V2MoO8 [P1], P1-type ordering by MACE-MPA-0 (machine-learned potential) → polycrystalline shear modulus in the Voigt-Reuss-Hill approximation 32.81 GPa, VRH Young's modulus 85.11 GPa, highest Γ-point phonon frequency of the simulation cell 1021 cm^-1, VRH Poisson's ratio 0.297, polycrystalline longitudinal elastic wave velocity vl 5.664 km/s, S-wave velocity of the polycrystalline material 3.043 km/s
CsNa2As [Fm-3m] by PBEsol+D3 → calculated Eg 0.6 eV
Ni2Cu [P-3m1], +1.5% equibiaxial strain in (0001), other strain components zero by GGA-PBEsol (remark: doubtful) → strain energy per atom 7.152 meV per atom
TiNi7 [P-6m2], lattice parameters set to VNi7 values by LDA → magnetic moment 0.1 Bohr magnetons per atom
SrNi2O6 [P-31m], lattice parameters set to SrPt2O6 values by TM → magnetic moment 0.2 Bohr magnetons per atom
Y2Au6Al [C2/m] by r²SCAN → average DOS within approximately ±0.2 eV of the Fermi level 0.364 states/eV per atom
RuPtNi4Si6 [Pmm2] by GGA-PBEsol → ΔHf -0.6 eV per atom
InGaP2 [P3m1], -1.5% isotropic strain within the (0001) plane by HSE06@PBE → calculated Eg 1.5 eV [lab value: unstrained Ga0.5In0.5P (alloy, F-43m): band gap 1.9 eV (298 K, direct, random alloy (disordered Ga/In))]
GaAl3P2As2 [Amm2], -0.8% isotropic strain within the (010) plane by GGA-PBEsol → strain energy per atom 1.401 meV per atom, average in-plane normal stress (+ tensile, − compressive) -1.309 GPa
HfCo2Sn [P4_2/mmc] by r²SCAN → average DOS within approximately ±0.4 eV of the Fermi level 0.287 states/eV per atom, spin polarization near the Fermi level 76.74 %, maximum site-projected spin moment 1.214 μB
ScTiNi [Pnma] by OFR2 → ΔHf -0.4 eV per atom
SiN2 [Pa-3], +1.2% biaxial strain in the (001) plane by r²SCAN → atomic volume 7 A^3/atom